Calculated properties

Calculations on MoCl5 adsorbed on a full inhibitor layer of acetic acid (bound by AcOH + OH* → C2H3O2* + H2O; 5.4 per nm²) on a-Al$_{2}$O$_{3}$ (7.2 OH/nm²) (1.11 nm² periodic slab, gas held at 10 Pa) with transition-state theory on r2SCAN+rVV10 (remark: not checked against measurements; one patch of a glass that a learned potential made; the reference layer relaxed to a lower form; the slab has a lower form; with estimated vibrations) yield a base-10 logarithm of the equilibrium fractional coverage of the intact adsorbate at 400 °C, without reactions of -6.5.

With HSE06, we obtain for interstitial H near the interface of amorphous Hf0.5Zr0.5O2 on amorphous SiO2 (1.3 Å into the amorphous SiO2 from interface 1, bonded to 1 O at charge +1, bonded to 1 Si at charge -1) (remark: one site in one model; shallow levels aren't counted; its depth differs with its charge) a stable charge state at the a-Hf$_{0.5}$Zr$_{0.5}$O$_{2}$ VBM of 1 e and a stable defect charge for the Fermi level at the bottom of the conduction band of amorphous Hf$_{0.5}$Zr$_{0.5}$O$_{2}$ of -1 e.

Calculations on the $\mathrm{Ge_{Ca}}$ defect in fluorite calcium fluoride with DD-RSH-CAM yield a FWHM at 300 K of the luminescence from hole capture by a centre of charge -1 of 0.94 eV.

With r2SCAN+rVV10, we obtain for the etch step *RuCl2 + *Cl → RuCl3(g) (the Ru is an adatom, and takes Cl from the terrace) on Ru(0001) whose terrace holds 1.0 Cl atoms per nm² (lateral cell area of 1.01 nm²) (remark: not checked against measurements; the open-shell product is less sure; the products lie above the transition state; the saddle covers only part of the step; the saddle may be that of another motion) an effective activation energy E$_{a}$,eff (largest uphill climb from any state to a later one, desorption included) of 6.23 eV.